Q: What does rev-vdW-DF2 give for the sublimation Ga2(C9H14N2)2(Me)2(s) → Ga2(C9H14N2)2(Me)2(g) (C9H14N2 has SMILES CC(C)(C)[N-]Cc1ccc[n-]1) (molecular solid, space group: C2/c, formula units per primitive cell: 4, packing: hypothetical, from the Al analog) (remark: this method missed its lab check on differences between like compounds; this functional's sublimation energies depend on the pseudopotentials)?
A: The static sublimation energy (no vibrations) is 155.1 kJ/mol, the sublimation enthalpy at 298 K (estimated as the static energy minus 2RT) is 150.1 kJ/mol, the energy to separate the crystal into unrelaxed molecules is 159.9 kJ/mol and the energy change of a free molecule on relaxing from its shape in the crystal is -4.9 kJ/mol.

Task: estimate the transition-state theory on HSE06-D3(BJ)//r²SCAN+rVV10 result for the etch step (*N)2(*NH)Si(SH) + HF(g) → (*N)2(*NH)SiF + H2S(g) (HF replacing SH) on β-Si<sub>3</sub>N<sub>4</sub>(0001) with a mixed termination of 6.0 NH<sub>2</sub> nm⁻² and 6.0 NH nm⁻² (in-plane cell area of 1.50 nm²) (remark: r2SCAN+rVV10 missed its lab check on barriers).
Answer: log10 of the rate constant of crossing the barrier in s⁻¹ (from the adsorbed state, 25 °C) -24.6, log10 of the rate constant of crossing the barrier in s⁻¹ (from the adsorbed state, 250 °C) -8.6 and log10 of the rate constant of crossing the barrier in s⁻¹ (from the adsorbed state, 600 °C) -0.1

Q: What does r²SCAN+rVV10 give for a C atom (in a molecule with no bond to the surface; bonded to H, 2 C and Hf; one of 5 alike) of intact adsorbed HfCp(NMe2)3 on clean (100) surface of MgO (coverage = 0.71/nm2)?
A: The bond length C-H is 1.08 Å, the shortest bond length C-C is 1.41 Å, the longest bond length C-C is 1.42 Å, the bond length C-Hf is 2.53 Å and the height above the adsorbate-free surface's top heavy atom is 5.8 Å.

Task: estimate the DFT (r2SCAN) result for an O vacancy with added F near the interface of Si4O5N2 on Si(001) (4.7 Å into the amorphous Si4O5N2 from interface 1) (remark: one site in one model; its depth differs with its charge; the same calculation in HSE06 missed its lab check).
Answer: transition level above valence band of Si (+1/0) 0.24 eV

Q: What does rev-vdW-DF2//r²SCAN+rVV10 give for the removal of one surface atom as SiF(g) on Si(100) 2×1 with both atoms of every dimer bearing one Br, and F in place of 6.8 Br per nm² (cell area 1.18 nm²) (remark: not checked against measurements; an upper bound)?
A: The removal energy (at the easiest site found, with any ligands taken from the surface) is 5.54 eV.

Task: estimate the PW6B95-D3(BJ)//ωB97X-D3(BJ) result for the gas-phase abstraction TaH3Cp2 + CH3 → TaH2Cp2 + CH4 (remark: the same calculation in ωB97M-V missed its lab check on transition metals' reaction enthalpies; strong spin-orbit coupling is left out).
Answer: reaction enthalpy at 298 K -176.1 kJ/mol

Task: estimate the rev-vdW-DF2 result for the decomposition of Al(CH<sub>3</sub>)<sub>2</sub>Cl* to Al(CH<sub>3</sub>)<sub>2</sub>* + Cl* over aluminum-terminated Al<sub>3</sub>Ta(110) with preadsorbed fluorine (15.1 atoms/nm²) (A = 1.4 nm²) (remark: this method missed its lab check on clean surfaces' barriers; the surface itself rearranges; the layer rearranges into a lower form than its reference; the layer has a lower arrangement that the search missed; counts from the reactant's rearranged layer; the search may have missed a lower arrangement of the layer; may include a further rebuilding of the surface).
Answer: activation barrier from the adsorbed reactant 0.05 eV

Task: estimate the DFT (r2SCAN) result for migration of the F interstitial in hexagonal germanium dioxide (path: the lowest for long-range travel along one line, charge +1) (remark: a rival form or path lies close; not checked against measurements).
Answer: migration barrier at a hydrostatic volume change of -1.5% 1.033 eV, migration barrier at a hydrostatic volume change of +1.5% 1.007 eV, migration barrier at -2% biaxial strain in the (001) plane 1.009 eV, migration barrier at +2% biaxial strain in the (001) plane 1.022 eV, migration barrier at -1% strain under uniaxial stress along [100] in the most favourable orientation 0.999 eV and migration barrier at +1% strain under uniaxial stress along [100] in the most favourable orientation 1.019 eV